Simulation summary

hexagonal ordered W$_{0.75}$Mo$_{0.25}$S$_2$ [P$\bar{6}$m2, no. 187], neutral vacant molybdenum site, in the molybdenum-rich limit
functional: r2SCAN+rVV10
ΔE$_f$: 7.37 eV

hexagonal TaRu$_3$ [P$\bar{6}$m2, no. 187], neutral vacant tantalum site, in the tantalum-rich limit
functional: r2SCAN
ΔE$_f$: 1.55 eV

trigonal Mn$_2$Ga$_2$Si [P$\bar{3}$m1, no. 164], neutral vacant gallium site, in the gallium-rich limit
functional: r2SCAN
remark: ends as Mn on Ga's site beside a vacancy of Mn
ΔE$_f$: 1.07 eV

tetragonal LuCo$_2$Ge$_2$ [I4/mmm, no. 139], neutral vacant cobalt site, in the cobalt-rich limit
functional: r2SCAN
ΔE$_f$: 0.48 eV

foordite SnNb$_2$O$_6$, neutral vacant oxygen site, Wyckoff position 8f (0.07, 0.08, 0.59), in the O-rich limit
functional: r2SCAN
ΔE$_f$: 5.19 eV

orthorhombic BaSiN$_2$ [Cmce, no. 64], neutral vacant barium site, in the barium-rich limit
functional: r2SCAN
ΔE$_f$: 5.59 eV

SrVO3 [P21/m], neutral V vacancy, V-rich
functional: r2SCAN+U
ΔE$_f$: 7.06 eV

monoclinic TiNb$_2$C$_2$ [C2/c, no. 15], neutral vacant titanium site, in the titanium-rich limit
functional: r2SCAN
ΔE$_f$: 4.99 eV

rhombohedral ordered Sn$_{0.5}$Ge$_{0.5}$Te [R3m, no. 160], neutral vacant tellurium site, under Te-rich growth conditions, 3a site at x = 0, y = 0, z = 0.6
functional: r2SCAN+rVV10
ΔE$_f$: 1.72 eV

monoclinic ordered ZnSiAs$_{1.5}$P$_{0.5}$ [C2, no. 5], neutral vacant phosphorus site, in the phosphorus-rich limit
functional: r2SCAN
ΔE$_f$: 3.37 eV

trigonal GeAsTe$_3$ [P$\bar{3}$1m, no. 162], neutral vacant germanium site, in the germanium-rich limit
functional: r2SCAN+rVV10
ΔE$_f$: 0.75 eV

hexagonal Mg$_3$BN$_3$ [P6$_3$/mmc, no. 194], neutral vacant nitrogen site, 2c site (1/3, 2/3, 0.25), N-rich conditions
functional: r2SCAN
ΔE$_f$: 3.86 eV

C15 ZrMo2 [Fd-3m], neutral Mo vacancy, Mo-rich
functional: r2SCAN
ΔE$_f$: 3.53 eV

příbramite (CuSbSe2) [Pnma], neutral Sb vacancy, Sb-rich
functional: r2SCAN+rVV10
ΔE$_f$: 1.24 eV

hexagonal Al$_5$C$_3$N [P6$_3$mc, no. 186], neutral vacant carbon site, carbon-rich environment, lattice site 2b: x/a = 1/3, y/b = 2/3, z/c = 0.98
functional: r2SCAN
ΔE$_f$: 2.76 eV

GeSe2 [Fdd2], neutral Se vacancy, site 16b at 0.09 0.23 0.09, Se-rich
functional: r2SCAN+rVV10
ΔE$_f$: 1.34 eV